First-principles data

Calculations on F6 Ni1 V1 in P1̄ with r2SCAN+U yield an upper limit of the phonon spectrum of 729 cm^-1, an ωLO,max at Γ of 729 cm^-1, a phonon band center of 309 cm^-1, an equivalent Debye temperature for the first phonon frequency moment of 593 K, a largest phonon DOS gap of 31 cm^-1 and an E_ZPE of 57.5 meV per atom.
With DFT-r2SCAN, we obtain for scheelite scandium vanadate an upper limit of the phonon spectrum of 915 cm^-1, an ωLO,max at Γ of 914 cm^-1, a phonon band center of 402 cm^-1, an equivalent Debye temperature for the first phonon frequency moment of 771 K, a largest phonon DOS gap of 157 cm^-1 and an E_ZPE of 74.8 meV per atom.
With DFT-r2SCAN, we obtain for iron monoboride (FeB) in Cmcm an upper limit of the phonon spectrum of 820 cm^-1, a phonon band center of 415 cm^-1, an equivalent Debye temperature for the first phonon frequency moment of 796 K, a largest phonon DOS gap of 130 cm^-1, an E_ZPE of 77.2 meV per atom and a constant-volume specific heat capacity at 298 K of 0.534 J/(g K).
With DFT-r2SCAN, we obtain for Ag4HfF10 in I4/m (remark: has imaginary modes; may be too low, without LO-TO splitting) an upper limit of the phonon spectrum of 526 cm^-1.
With DFT-r2SCAN, we obtain for Na3 O4 Ru1 in C2/m an upper limit of the phonon spectrum of 716 cm^-1, a phonon band center of 325 cm^-1, an equivalent Debye temperature for the first phonon frequency moment of 624 K, a largest phonon DOS gap of 11 cm^-1, an E_ZPE of 60.5 meV per atom and a constant-volume specific heat capacity at 298 K of 0.682 J/(g K).
With r2SCAN+rVV10, we obtain for demicheleite-(Br) (bismuth sulfobromide) an upper limit of the phonon spectrum of 304 cm^-1, an ωLO,max at Γ of 304 cm^-1, a phonon band center of 137 cm^-1, an equivalent Debye temperature for the first phonon frequency moment of 262 K, a largest phonon DOS gap of 64 cm^-1 and an E_ZPE of 25.4 meV per atom.
With DFT-r2SCAN, we obtain for Mg1 Ni2 Pr2 in P4/mbm an upper limit of the phonon spectrum of 217 cm^-1, a phonon band center of 118 cm^-1, an equivalent Debye temperature for the first phonon frequency moment of 225 K, a largest phonon DOS gap of 20 cm^-1, an E_ZPE of 21.9 meV per atom and a constant-volume specific heat capacity at 298 K of 0.285 J/(g K).
Calculations on C1 Nb3 Si1 in Cmcm with DFT-r2SCAN yield an upper limit of the phonon spectrum of 688 cm^-1, a phonon band center of 302 cm^-1, an equivalent Debye temperature for the first phonon frequency moment of 580 K, a largest phonon DOS gap of 105 cm^-1, an E_ZPE of 56.2 meV per atom and a constant-volume specific heat capacity at 298 K of 0.321 J/(g K).
Calculations on Sr2InTaO6 in P21/c with DFT-r2SCAN yield an upper limit of the phonon spectrum of 813 cm^-1, a phonon band center of 305 cm^-1, an equivalent Debye temperature for the first phonon frequency moment of 586 K, a largest phonon DOS gap of 99 cm^-1, an E_ZPE of 56.8 meV per atom and a constant-volume specific heat capacity at 298 K of 0.357 J/(g K).
With r2SCAN+rVV10, we obtain for Bi1 F1 O2 Zn1 in P4mm an upper limit of the phonon spectrum of 622 cm^-1, an ωLO,max at Γ of 556 cm^-1, a phonon band center of 273 cm^-1, an equivalent Debye temperature for the first phonon frequency moment of 524 K, a largest phonon DOS gap of 0 cm^-1 and an E_ZPE of 50.8 meV per atom.
Calculations on S1 V3 in P4₂/nbc with DFT-r2SCAN yield an upper limit of the phonon spectrum of 459 cm^-1, a phonon band center of 262 cm^-1, an equivalent Debye temperature for the first phonon frequency moment of 502 K, a largest phonon DOS gap of 21 cm^-1, an E_ZPE of 48.7 meV per atom and a constant-volume specific heat capacity at 298 K of 0.468 J/(g K).
Calculations on Ca1 Cu3 Ga2 O12 Sb2 in Pn3̄ with DFT-r2SCAN yield an upper limit of the phonon spectrum of 732 cm^-1, a phonon band center of 365 cm^-1, an equivalent Debye temperature for the first phonon frequency moment of 701 K, a largest phonon DOS gap of 28 cm^-1, an E_ZPE of 68.0 meV per atom and a constant-volume specific heat capacity at 298 K of 0.470 J/(g K).
With DFT-r2SCAN, we obtain for Sr5Ge2N6 in C2/c an upper limit of the phonon spectrum of 755 cm^-1, an ωLO,max at Γ of 755 cm^-1, a phonon band center of 288 cm^-1, an equivalent Debye temperature for the first phonon frequency moment of 553 K, a largest phonon DOS gap of 18 cm^-1 and an E_ZPE of 53.6 meV per atom.
Calculations on Ba3 Fe1 O9 Ru2 in P6₃/mmc with r2SCAN+U (remark: may be too low, without LO-TO splitting) yield an upper limit of the phonon spectrum of 702 cm^-1.
With DFT-r2SCAN, we obtain for YZnPO in R-3m an upper limit of the phonon spectrum of 578 cm^-1, an ωLO,max at Γ of 578 cm^-1, a phonon band center of 248 cm^-1, an equivalent Debye temperature for the first phonon frequency moment of 476 K, a largest phonon DOS gap of 28 cm^-1 and an E_ZPE of 46.1 meV per atom.
Calculations on Ag3 Ni1 O8 P2 in C2/m with r2SCAN+U (remark: has imaginary modes; may be too low, without LO-TO splitting) yield an upper limit of the phonon spectrum of 1067 cm^-1.
Calculations on Al2 O9 Sr3 Ti1 in P3̄m1 with DFT-r2SCAN (remark: may be too low, without LO-TO splitting) yield an upper limit of the phonon spectrum of 773 cm^-1.
Calculations on Li1 Mg1 O4 V1 in Cmcm with DFT-r2SCAN yield an upper limit of the phonon spectrum of 985 cm^-1, an ωLO,max at Γ of 985 cm^-1, a phonon band center of 415 cm^-1, an equivalent Debye temperature for the first phonon frequency moment of 796 K, a largest phonon DOS gap of 173 cm^-1 and an E_ZPE of 77.2 meV per atom.
With DFT-r2SCAN, we obtain for LaFe4Al8 in I4/mmm an upper limit of the phonon spectrum of 367 cm^-1, a phonon band center of 236 cm^-1, an equivalent Debye temperature for the first phonon frequency moment of 452 K, a largest phonon DOS gap of 0 cm^-1, an E_ZPE of 43.8 meV per atom and a constant-volume specific heat capacity at 298 K of 0.500 J/(g K).
Calculations on Al3 C3 Ho1 in P6₃/mmc with DFT-r2SCAN (remark: has imaginary modes; may be too low, without LO-TO splitting) yield an upper limit of the phonon spectrum of 857 cm^-1.
With r2SCAN+rVV10, we obtain for Ag2TeCl6 in R-3 an upper limit of the phonon spectrum of 279 cm^-1, an ωLO,max at Γ of 279 cm^-1, a phonon band center of 127 cm^-1, an equivalent Debye temperature for the first phonon frequency moment of 244 K, a largest phonon DOS gap of 30 cm^-1 and an E_ZPE of 23.7 meV per atom.
With r2SCAN+U, we obtain for BiMnSnO6 in Pc (remark: has imaginary modes; may be too low, without LO-TO splitting) an upper limit of the phonon spectrum of 713 cm^-1.
Calculations on B-tantalum pentoxide in C2/c with DFT-r2SCAN yield an upper limit of the phonon spectrum of 986 cm^-1, an ωLO,max at Γ of 986 cm^-1, a phonon band center of 382 cm^-1, an equivalent Debye temperature for the first phonon frequency moment of 733 K, a largest phonon DOS gap of 0 cm^-1 and an E_ZPE of 71.1 meV per atom.
With DFT-r2SCAN, we obtain for Sr2LaBiO6 in P21/c an upper limit of the phonon spectrum of 625 cm^-1, a phonon band center of 264 cm^-1, an equivalent Debye temperature for the first phonon frequency moment of 506 K, a largest phonon DOS gap of 82 cm^-1, an E_ZPE of 49.1 meV per atom and a constant-volume specific heat capacity at 298 K of 0.343 J/(g K).
Calculations on KGdW2O8 in C2/c with DFT-r2SCAN yield an upper limit of the phonon spectrum of 947 cm^-1, an ωLO,max at Γ of 942 cm^-1, a phonon band center of 362 cm^-1, an equivalent Debye temperature for the first phonon frequency moment of 695 K, a largest phonon DOS gap of 72 cm^-1 and an E_ZPE of 67.3 meV per atom.
With DFT-r2SCAN, we obtain for La6Sb4O12Se3 in Fd-3m an upper limit of the phonon spectrum of 654 cm^-1, a phonon band center of 255 cm^-1, an equivalent Debye temperature for the first phonon frequency moment of 489 K, a largest phonon DOS gap of 38 cm^-1, an E_ZPE of 47.4 meV per atom and a constant-volume specific heat capacity at 298 K of 0.305 J/(g K).
Calculations on potassium tetrafluoropalladate(II) (K₂PdF₄) in C2/m with DFT-r2SCAN yield an upper limit of the phonon spectrum of 565 cm^-1, an ωLO,max at Γ of 565 cm^-1, a phonon band center of 221 cm^-1, an equivalent Debye temperature for the first phonon frequency moment of 425 K, a largest phonon DOS gap of 162 cm^-1 and an E_ZPE of 41.2 meV per atom.
With r2SCAN+rVV10, we obtain for Ba3 P4 in Fdd2 an upper limit of the phonon spectrum of 406 cm^-1, an ωLO,max at Γ of 406 cm^-1, a phonon band center of 166 cm^-1, an equivalent Debye temperature for the first phonon frequency moment of 319 K, a largest phonon DOS gap of 80 cm^-1 and an E_ZPE of 30.9 meV per atom.
With DFT-r2SCAN, we obtain for O5 P1 Sb1 in C2/c an upper limit of the phonon spectrum of 1199 cm^-1, an ωLO,max at Γ of 1199 cm^-1, a phonon band center of 499 cm^-1, an equivalent Debye temperature for the first phonon frequency moment of 957 K, a largest phonon DOS gap of 119 cm^-1 and an E_ZPE of 92.8 meV per atom.
With r2SCAN+rVV10, we obtain for Ag1 Rb1 Se3 Th1 in Cmcm an upper limit of the phonon spectrum of 204 cm^-1, an ωLO,max at Γ of 204 cm^-1, a phonon band center of 111 cm^-1, an equivalent Debye temperature for the first phonon frequency moment of 212 K, a largest phonon DOS gap of 13 cm^-1 and an E_ZPE of 20.6 meV per atom.
With DFT-r2SCAN, we obtain for Be1 P2 Sn1 in I4̄2d an upper limit of the phonon spectrum of 590 cm^-1, an ωLO,max at Γ of 590 cm^-1, a phonon band center of 305 cm^-1, an equivalent Debye temperature for the first phonon frequency moment of 586 K, a largest phonon DOS gap of 122 cm^-1 and an E_ZPE of 56.8 meV per atom.
With DFT-r2SCAN, we obtain for Ag2 Ba1 Ge1 S4 in I222 an upper limit of the phonon spectrum of 404 cm^-1, an ωLO,max at Γ of 404 cm^-1, a phonon band center of 170 cm^-1, an equivalent Debye temperature for the first phonon frequency moment of 325 K, a largest phonon DOS gap of 77 cm^-1 and an E_ZPE of 31.6 meV per atom.